Simulation summary

Q: What does DFT-r2SCAN give for Al(Ga) in Au₅AgGa (space group P4/mmm) (1 in 4)?
A: The substitutional energy is -0.60 eV.

Task: estimate the DFT-HSE06 result for neutral V(O) (site 4 of 4) in MgTiNb₂O₈ (space group C2) (24-atom cell, from the pure elements) (remark: doubtful: it includes the strain energy of another functional's geometry).
Answer: formation energy 5.13 eV